{"formula": "hydroxylated monoclinic HfO2(-111), with 2.3 terminal OH and 2.3 bridging OH per nm²", "case": "C atom (in C7H9Ru; bonded to 3 H and C) of the adsorbed product of the step O-H* + Ru(EtCp)(dmpd) → O-Ru(EtCp)* + Hdmpd (dmpd = 2,4-dimethylpentadienyl), coverage 0.76 per nm²", "xc": "PBEsol ΔSCF on r²SCAN+rVV10 geometries", "remark": "not checked against measurements; the product may have lower forms", "core-level C 1s binding-energy shift (relative to C bonded to 3 H and C in gaseous Ru(EtCp)(dmpd), 1.52 Å from its heavy neighbour) [eV]": -0.52}